Simulation summary

When Ta3Nb4N7 (space group C2/m) is calculated with PET-OMAD-S (machine-learned potential), the VRH shear modulus G is 113.6 GPa, the polycrystalline Young's modulus (Hill) is 302.5 GPa, the ν_VRH is 0.331, the longitudinal wave velocity of the polycrystalline aggregate is 6.278 km s⁻¹, the transverse elastic wave velocity in the polycrystal is 3.153 km s⁻¹ and the Debye temperature (elastic) is 480.7 K.
When a 2D slab of Sb2 Se1 Te2 (biaxial in-plane strain ε = +0.5%) is calculated with HSE06@PBE, the EA is 4.3 eV.
When Mg1 O3 Si1 (space group Pnma, orthorhombic) is calculated with LDA, the calculated minimum vertical band gap is 5.512 eV. As measured, Mg1 O3 Si1 (enstatite, Pbca) has a band gap of 8.8 eV (300 K, normal-incidence specular reflectance).
We ran PBE on SnSi5C6 (space group P3m1) (+2% uniaxial strain along [0001], other dimensions held) and found that its mean nearest-neighbour (NN) spacing is 1.932 angstrom, its shortest bond length from Sn to its first coordination sphere is 2.073 angstrom and its longest Sn–X distance (X = first-shell neighbor) is 2.260 angstrom.
We ran PBEsol on ordered Ba₀.₅Ca₀.₅NbO₃ (space group P4/mmm, tetragonal) and found that its lattice parameter along the a axis is 4.027 angstrom, its lattice parameter c is 8.044 angstrom, its density is 5.845 g/cc, its mean nearest-neighbour (NN) spacing is 2.165 angstrom, its shortest bond length from Ca to its first coordination sphere is 2.789 angstrom and its longest Ca–X distance (X = first-shell neighbor) is 2.848 angstrom.
We ran PET-OMAD-S (machine-learned potential) on GaVO4 (space group I-4m2) and found that its lowest zone-center optical phonon frequency (negative if imaginary) is -311.1 cm⁻¹.
When F6 Na1 Rb2 Y1 (space group Fm3̄m, cubic) (constrained to the Cs₂NaYF₆ lattice) is calculated with PBE, the mean nearest-neighbour (NN) spacing is 2.425 angstrom and the average Rb-site bond length (12 nearest neighbors) is 3.251 angstrom.
We ran HSE06 on a sheet of SbOBr and found that its calculated minimum vertical band gap is 3.776 eV.
We ran PBE on Au1 Ni5 Zn6 (space group Pmmm, orthorhombic) (ε_biax = +2% in the (100) plane) and found that its DOS within ~0.4 eV of E_F is 0.398 states/eV per atom, its E_strain is 3.849 meV atom⁻¹ and its mean in-plane stress σ_∥ (positive = tensile) is 1.922 GPa.
We ran PBE+D3(BJ) on ordered In₀.₂₅Ga₀.₇₅Se₀.₆₂₅S₀.₃₇₅ (space group P3m1, trigonal) and found that its orientationally averaged effective hole mass (harmonic average) is 0.264 mₑ.
When A15 Ta3Ge (space group Pm-3n) is calculated with PET-OMAD-S (machine-learned potential), the VRH shear modulus G is 80.08 GPa, the polycrystalline Young's modulus (Hill) is 209.8 GPa, the elastic stiffness c11 is 334.9 GPa, the elastic stiffness c12 is 108.8 GPa and the elastic stiffness c44 is 63.40 GPa.
We ran PBEsol on Ag1 Cu1 Ni2 (space group F4̄3m, cubic) (constrained to the Ni₂CuSn lattice) and found that its DOS within ~0.2 eV of E_F is 1.364 states/eV per atom, its mean Fermi speed is 1.648 10⁵ m/s, its spin polarization P close to the Fermi level is -51.04 % and its maximum local spin moment is 0.275 Bohr magnetons.
We ran vdW-DF-cx on Ba2 Hf1 O6 Pb1 (space group P4/mmm, tetragonal) and found that its formation enthalpy is -2.8 eV atom⁻¹.
When Bi2 Lu1 (space group Cmce, orthorhombic) is calculated with MACE-MPA-0 (machine-learned potential), the mean atomic volume is 30 Å³ per atom.
When Hf2 La1 Na1 Te6 (space group Amm2, orthorhombic) is calculated with MACE-MPA-0 (machine-learned potential) (remark: without LO-TO splitting), the highest Γ-point phonon frequency is 163 cm⁻¹.
When K1 La1 O6 Zr2 (space group P4/mmm, tetragonal) (constrained to the KLaTi₂O₆ lattice) is calculated with LDA, the calculated minimum vertical band gap is 2.918 eV.